First-principles data

## Ru(0001) surface with a monolayer of hydrogen adsorbed at fcc hollow sites, C atom (in C6H16N, which has no bond to the surface; bonded to 3 H and C; one of 3 alike) of reacted NEt3 (turned into C6H16N (with H from the slab, with no bond to the surface)), surface coverage 0.99 nm⁻²
PBEsol ΔSCF on r2SCAN+rVV10 geometries results
remark: not checked against measurements; other products may be lower; the hole is probably overscreened in this small cell; a charge-transfer final state, so the main line may lie higher
core-level C 1s binding-energy shift (relative to C bonded to 3 H and C in gaseous NEt3, after adding the adsorbate-free surface's work function): 0.78 eV

## bare Si0.5Ge0.5(100) in the p(2×2) buckled-dimer reconstruction, C atom (in C4H12NSi; bonded to 3 H and Si; one of 2 alike) of reacted SiMe2(NMe2)2 (split into C4H12NSi (on Ge and Si) and C2H6N (on Si)), surface coverage 0.82 nm⁻²
r2SCAN ΔSCF on r2SCAN+rVV10 geometries results
remark: not checked against measurements; one random arrangement of the alloy; other products may be lower
ΔEb(C 1s) vs. C bound to 3 H and one Si in gaseous (CH3)2Si[N(CH3)2]2: 0.17 eV
initial-state shift ΔE_init(C 1s) relative to C bonded to 3 H and Si in a free SiMe2(NMe2)2 molecule: 1.78 eV
core-hole screening component of the C 1s XPS chemical shift (relative to C with 3 H and one Si as bonded neighbors in SiMe2(NMe2)2 vapor): -1.61 eV

## adsorbate-free Mo (110) facet, C atom (bonded to 2 H and 2 C; C-C 1.51 to 1.52 Å) of intact adsorbed BuNH2, surface coverage 0.89 nm⁻²
RPBE ΔSCF on r2SCAN+rVV10 geometries results
remark: not checked against measurements
core-level C 1s binding-energy shift (relative to C bonded to 2 H and 2 C in gaseous BuNH2, 1.52 and 1.53 Å from its heavy neighbours, after adding the adsorbate-free surface's work function): -0.88 eV

## α-cristobalite SiO2(101) with 4.9 single silanols per nm², C atom (in C9H22N3, which has no bond to the surface; bonded to 3 H and N; one of 2 alike) of reacted N,N'-diisopropyl-N'',N''-dimethylguanidine (turned into C9H22N3 (with H from the slab, with no bond to the surface)), coverage 0.61 per nm²
HSE06 ΔSCF on r2SCAN+rVV10 geometries results
remark: not checked against measurements; other products may be lower
core-level C 1s binding-energy shift (relative to C bonded to 3 H and N in gaseous Hguan): 0.42 eV